Simulation summary

r2SCAN+rVV10 gives BaBe$_{2}$As$_{2}$ [I4/mmm] a magnetic moment of 0.00 μ_B/atom. r2SCAN meta-GGA predicts that Li$_{2}$CuSiO$_{4}$ [I-42m] has a maximum local magnetic moment of 0.66 μ_B, a saturation magnetic polarisation J$_{s}$ of 0.00 T and an energy advantage of parallel spin alignment over the best alternative arrangement of -3.9 meV per magnetic atom. DFT (PBE) gives MgAg$_{2}$Ga [Fm-3m] a B$_{0}$ of 71 GPa. DFT (PBE) gives Ba$_{2}$Cu$_{3}$O$_{4}$Br$_{2}$ [I4/mmm] a formation enthalpy of -1.44 eV per atom. r2SCAN+rVV10 gives RbSbO2 [C2/c] a B$_{0}$ of 31 GPa. r2SCAN meta-GGA gives LuMn$_{4}$GeP [Pmn2$_{1}$] a maximum local magnetic moment of 3.35 μ_B, a saturation magnetic polarisation J$_{s}$ of 0.00 T and a modulus of the electron spin polarization P(E$_{F}$) of 0.0 %. DFT (PBE) gives Pr$_{2}$CdZn$_{2}$ [Immm] a D$_{calc}$ of 6.96 g/cm3 and a DOS at E$_{F}$ of 1.34 per eV per atom. r2SCAN+U+rVV10 gives Li2MoBr6 [R-3] a maximum local magnetic moment of 1.65 μ_B, a saturation magnetic polarisation J$_{s}$ of 0.10 T and an energy advantage of parallel spin alignment over the best alternative arrangement of 3 meV per magnetic atom. r2SCAN+U+rVV10 predicts that MnBrF [Pmn21] has a D$_{calc}$ of 4.66 g/cm3. r2SCAN meta-GGA gives Pd2InBi [P4/mmm] a mean atomic volume of 19.5 Å³/atom. HSE06 hybrid DFT gives BaSrOI$_{2}$ [Ima2] a computed min. direct gap of 4.29 eV. r2SCANh predicts that La$_{3}$Ti$_{2}$N$_{5}$I$_{2}$ [P4mm] has a magnetic moment of 0.00 μ_B/atom.